First-principles data

DD-PBE0 run on nitrogen incorporated in place of oxygen in an amorphous oxide of In, Ga and Zn in the atomic ratio 1:2:1, O site originally coordinated by three Zn (1.93, 1.94, 2.01 Å) and one Ga (2.02 Å), EF at the CBM, referenced to ½N2 and ½O2 (remark: a learned potential made the glass; not checked against measurements, and a related check on crystals missed; one site in one model) finished: formation energy (charge +1) = 6.45 eV, formation energy (charge -1) = 3.73 eV
HSE06 run on fluorine incorporated in place of oxygen in an amorphous oxide of In, Ga and Zn in the atomic ratio 1:3:2, site: O, original coordination: 2 Ga (1.82, 1.88 Å) + 1 Zn (1.94 Å), Fermi level: CBM, reference states: ½F2 and ½O2 (remark: a learned potential made the glass; not checked against measurements; one site in one model; the ion has left its site, so it's more like an interstitial near a neutral vacancy) finished: formation energy (charge -1) = 0.24 eV
rev-vdW-DF2 run on Mo((CH3)3CN)2(CH3NCH2)(N(CH3)2) adsorbed on Mo(110) precovered with 24.0 B per nm², simulation cell of 1.75 nm² in the surface plane (remark: this method missed its lab check on clean surfaces; the search may have missed a lower arrangement of the layer) finished: formation energy (against Mo(s), CH4(g), NH3(g) and H2(g)) = 6.94 eV, change in adsorption energy from the clean surface (positive if weaker) = 1.30 eV
optB88-vdW//rev-vdW-DF2 run on CH2CH adsorbed on the Co/Si-terminated CoSi2(110) surface (remark: the same calculation in rev-vdW-DF2 missed its lab check) finished: formation energy (against CH4(g) and H2(g)) = 1.47 eV
rev-vdW-DF2 run on CH3CH2CH2CH adsorbed on Si-terminated hexagonal MoSi2(10-11) (remark: this method missed its lab check) finished: formation energy (against CH4(g) and H2(g)) = 2.09 eV
DD-PBE0 run on N on O's site in amorphous In-Ga-Zn oxide (In:Ga:Zn = 2:3:1), at an O site originally bonded to Ga at 1.83 Å, Ga at 1.87 Å, In at 2.16 Å, Fermi level at the conduction band minimum, against ½N2 and ½O2 (remark: a learned potential made the glass; not checked against measurements, and a related check on crystals missed; a single hole may be bound too weakly; one site in one model) finished: formation energy (charge 0) = 4.92 eV
optB88-vdW//rev-vdW-DF2 run on CH3CO adsorbed on the Al/Co-terminated CoAl(110) surface (remark: the same calculation in rev-vdW-DF2 missed its lab check) finished: formation energy (against CH4(g), H2O(g) and H2(g)) = 1.14 eV
HSE06 run on an interstitial O2 molecule in amorphous InGaZnO4 (cooled at 3 K/ps), at a site beside a void where it rests at charge 0 as a triplet O2 molecule, with O bonded to Zn at 2.43 Å, and O bonded to no metal, Fermi level at the conduction band minimum, against O2 gas (remark: a learned potential made the glass; not checked against measurements, and a related check on crystals missed; without dispersion; one site in one model; includes a lasting rearrangement of the glass) finished: formation energy (charge 0) = 1.13 eV